Calculated properties

| crystal | space group | case | theory | result |
|---|---|---|---|---|
| MnFe3Nb8O24 | P2, No. 3 | - | r2SCAN+U, with HSE06's ε∞ | static permittivity 22.8 |
| PbVO3 | P4mm | - | Boltzmann equation in r2SCAN+U | share of the lattice thermal conductivity that is tunnelling between modes at 300 K by the Boltzmann equation in r2SCAN+U 2.00 %; mean width of the phonons, as a share of their frequency, in r2SCAN+U at 300 K 1.8 % |
| Cu3Ag | P4/nmm, No. 129 | - | DFT (r2SCAN) | net moment 0.00 μB/atom |
| SiS | Cmc2_1, No. 36 | - | r2SCAN+D4 | shear modulus 21 GPa; Young's modulus 52 GPa |
| Sr2Ca2As2O | I4/mmm, No. 139 | - | DFT (r2SCAN) | density 4.07 g/cm³; energy above competing phases -78 meV/atom; cohesive energy 4.32 eV/atom |
| Ca2HgCdSe4 | I-42m, No. 121 | temperature: 300 | hybrid DFT (HSE06) | lattice thermal conductivity along c at 300 K by the Boltzmann equation in HSE06 0.97 W/(m K) |
| ordered Cd0.25Zn0.75O | P3m1, No. 156 | - | hybrid DFT (HSE06) | volume 12.9 Å³/atom |
| (010)-oriented PbO surface | Cmcm, No. 63 | - | r2SCAN+rVV10 | ionization energy 4.59 eV |
| chalcopyrite CuBSe2 | - | - | r2SCAN+rVV10 | density 5.76 g/cm³; energy above competing phases 33 meV/atom; cohesive energy 4.14 eV/atom |
| CaMgFe2Ti4O12 | Immm, No. 71 | - | r2SCAN+U | calculated band gap 1.54 eV |
| (023)-oriented Ti4NiC2 surface | Cmcm, No. 63 | ISPIN = 1 | DFT (r2SCAN) | surface energy 2.30 J/m2 |
| Zn2Si2AsP3 | C2, No. 5 | - | Boltzmann equation in r2SCAN | share of the lattice thermal conductivity that is tunnelling between modes at 300 K by the Boltzmann equation in r2SCAN 0.35 %; ratio of the best direction's lattice thermal conductivity to the worst's at 300 K by the Boltzmann equation in r2SCAN 1.20; lattice thermal conductivity in its worst direction at 300 K by the Boltzmann equation in r2SCAN 20.80 W/(m K); mean width of the phonons, as a share of their frequency, at 300 K by the Boltzmann equation in r2SCAN 0.71 %; mean lattice thermal conductivity in r2SCAN at 300 K 23.1 W/(m K) |